DFT results

C$_{11}$H$_{15}$CrN$_2$O$_{10}$ (space group C2/c, No. 15) / r2SCAN+rVV10 shifted to the HSE06 gap / n$_∞$ 1.71 / optical dielectric constant 2.93 / n(589 nm) 1.75 / birefringence Δn at long wavelengths 0.422 / 589 nm birefringence 0.477 / Abbe number (ν$_d$) 25
SiOCl$_2$ (space group P-1, No. 2) / r2SCAN+rVV10 shifted to the HSE06 gap / n$_∞$ 1.60 / optical dielectric constant 2.56 / n(589 nm) 1.61 / birefringence Δn at long wavelengths 0.093 / 589 nm birefringence 0.099 / Abbe number (ν$_d$) 59
Rb$_2$NbBr$_4$Cl$_2$ (space group I4/mmm, No. 139) / r2SCAN+rVV10 shifted to the HSE06 gap / n$_∞$ 1.91 / optical dielectric constant 3.66 / n(589 nm) 1.98 / birefringence Δn at long wavelengths 0.018 / 589 nm birefringence 0.026 / absorption threshold for vertical transitions at α = 1 μm⁻¹ 1.88 eV
RbK2VBr6 (space group R3, no. 146) / r2SCAN+U+rVV10 shifted to the HSE06 gap / n$_∞$ 1.72 / optical dielectric constant 2.97 / n(589 nm) 1.77 / birefringence Δn at long wavelengths 0.007 / 589 nm birefringence 0.003 / Abbe number (ν$_d$) 19
BaSr(CN$_2$)Br$_2$ (space group Cm, No. 8) / r2SCAN shifted to the HSE06 gap / n$_∞$ 1.81 / optical dielectric constant 3.27 / n(589 nm) 1.84 / birefringence Δn at long wavelengths 0.227 / 589 nm birefringence 0.250 / Abbe number (ν$_d$) 34
rock-salt CsCl (space group Fm-3m, No. 225) / r2SCAN+rVV10 shifted to the HSE06 gap / n$_∞$ 1.58 / optical dielectric constant 2.48 / n(589 nm) 1.59 / Abbe number (ν$_d$) 49 / absorption threshold for vertical transitions at α = 1 μm⁻¹ 6.33 eV / theoretical onset energy in excess of the band gap E$_g$ 0.08 eV; vs measured: refractive index 1.534 (rock-salt, at 589 nm, high-temperature phase); CsCl (Pm-3m): electronic permittivity 2.67 (low temperature)
UOAt (space group P4/nmm, No. 129) / r2SCAN+rVV10 shifted to the HSE06 gap / n$_∞$ 2.59 / optical dielectric constant 6.69 / n(589 nm) 2.86 / birefringence Δn at long wavelengths 0.263 / 589 nm birefringence 0.045 / absorption threshold for vertical transitions at α = 1 μm⁻¹ 1.65 eV
La$_2$Mo$_2$O$_9$ (space group P1, No. 1) / r2SCAN shifted to the HSE06 gap / n$_∞$ 2.14 / optical dielectric constant 4.57 / n(589 nm) 2.20 / birefringence Δn at long wavelengths 0.097 / 589 nm birefringence 0.113 / Abbe number (ν$_d$) 25
Na2Cd2TeO6 (space group C2/m) / r2SCAN shifted to the HSE06 gap / n$_∞$ 1.81 / optical dielectric constant 3.29 / n(589 nm) 1.85 / birefringence Δn at long wavelengths 0.084 / 589 nm birefringence 0.092 / Abbe number (ν$_d$) 31
YbAgO$_2$ (space group R-3m, No. 166) / r2SCAN shifted to the HSE06 gap / n$_∞$ 2.00 / optical dielectric constant 4.00 / n(589 nm) 2.05 / birefringence Δn at long wavelengths 0.054 / 589 nm birefringence 0.064 / Abbe number (ν$_d$) 30
CaHgCdF$_6$ (space group P4$_2$nm, No. 102) / r2SCAN shifted to the HSE06 gap / n$_∞$ 1.54 / optical dielectric constant 2.36 / n(589 nm) 1.55 / birefringence Δn at long wavelengths 0.029 / 589 nm birefringence 0.030 / Abbe number (ν$_d$) 52
Ba$_2$InBiO (space group P2$_1$/m, No. 11) / r2SCAN+rVV10 shifted to the HSE06 gap / n$_∞$ 3.35 / optical dielectric constant 11.2 / n(589 nm) 3.54 / birefringence Δn at long wavelengths 0.727 / 589 nm birefringence 1.153 / absorption threshold for vertical transitions at α = 1 μm⁻¹ 0.60 eV
C$_{40}$H$_{26}$Br$_2$ (space group C2, No. 5) / r2SCAN+rVV10 shifted to the HSE06 gap / n$_∞$ 1.91 / optical dielectric constant 3.65 / n(589 nm) 2.03 / birefringence Δn at long wavelengths 0.336 / 589 nm birefringence 0.472 / Abbe number (ν$_d$) 8.1
Ca$_3$PuHf$_2$N$_6$ (space group C2/m, No. 12) / r2SCAN shifted to the HSE06 gap / n$_∞$ 2.87 / optical dielectric constant 8.25 / n(589 nm) 3.13 / birefringence Δn at long wavelengths 0.535 / 589 nm birefringence 0.756 / absorption threshold for vertical transitions at α = 1 μm⁻¹ 1.44 eV
RuCd$_2$H$_6$ (space group Fm-3m, No. 225) / r2SCAN shifted to the HSE06 gap / n$_∞$ 2.45 / optical dielectric constant 5.98 / n(589 nm) 2.54 / Abbe number (ν$_d$) 22 / absorption threshold for vertical transitions at α = 1 μm⁻¹ 4.33 eV / theoretical onset energy in excess of the band gap E$_g$ 0.42 eV
Cu$_2$(PO$_4$)(OH) (space group P2$_1$/c, No. 14) / r2SCAN shifted to the HSE06 gap / n$_∞$ 1.78 / optical dielectric constant 3.18 / n(589 nm) 1.83 / birefringence Δn at long wavelengths 0.106 / 589 nm birefringence 0.126 / Abbe number (ν$_d$) 20
CsSrFeF6 (space group Imma) / r2SCAN+U shifted to the HSE06 gap / n$_∞$ 1.49 / optical dielectric constant 2.22 / n(589 nm) 1.50 / birefringence Δn at long wavelengths 0.022 / 589 nm birefringence 0.024 / Abbe number (ν$_d$) 57
CsRbNpCl$_6$ (space group P-31c, No. 163) / r2SCAN+rVV10 shifted to the HSE06 gap / n$_∞$ 1.65 / optical dielectric constant 2.71 / n(589 nm) 1.67 / birefringence Δn at long wavelengths 0.018 / 589 nm birefringence 0.019 / Abbe number (ν$_d$) 37
RbZnInBr$_4$ (space group P2$_1$/m, No. 11) / r2SCAN+rVV10 shifted to the HSE06 gap / n$_∞$ 1.94 / optical dielectric constant 3.76 / n(589 nm) 2.01 / birefringence Δn at long wavelengths 0.056 / 589 nm birefringence 0.068 / Abbe number (ν$_d$) 19
C12H12Cu2N2O10 (space group P-1) / r2SCAN+rVV10 shifted to the HSE06 gap / n$_∞$ 1.95 / optical dielectric constant 3.82 / n(589 nm) 2.10 / birefringence Δn at long wavelengths 0.693 / 589 nm birefringence 0.911 / absorption threshold for vertical transitions at α = 1 μm⁻¹ 2.94 eV
YAgSnTe$_3$ (space group P2$_1$/m, No. 11) / r2SCAN+rVV10 shifted to the HSE06 gap / n$_∞$ 3.58 / optical dielectric constant 12.8 / n(589 nm) 5.29 / birefringence Δn at long wavelengths 0.342 / 589 nm birefringence 1.102 / absorption threshold for vertical transitions at α = 1 μm⁻¹ 1.93 eV
C$_{10}$H$_6$N$_2$O$_4$S$_2$ (space group P2$_1$/c, No. 14) / r2SCAN+rVV10 shifted to the HSE06 gap / n$_∞$ 1.99 / optical dielectric constant 3.97 / n(589 nm) 1.60 / birefringence Δn at long wavelengths 0.467 / 589 nm birefringence 0.932 / absorption threshold for vertical transitions at α = 1 μm⁻¹ 1.83 eV
AgPSe$_3$F$_6$ (space group C2/m, No. 12) / r2SCAN+rVV10 shifted to the HSE06 gap / n$_∞$ 2.01 / optical dielectric constant 4.05 / n(589 nm) 2.10 / birefringence Δn at long wavelengths 0.194 / 589 nm birefringence 0.220 / Abbe number (ν$_d$) 14
Cd$_2$PdNpO$_6$ (space group C2/m, No. 12) / r2SCAN shifted to the HSE06 gap / n$_∞$ 2.31 / optical dielectric constant 5.33 / n(589 nm) 2.45 / birefringence Δn at long wavelengths 0.198 / 589 nm birefringence 0.229 / absorption threshold for vertical transitions at α = 1 μm⁻¹ 2.85 eV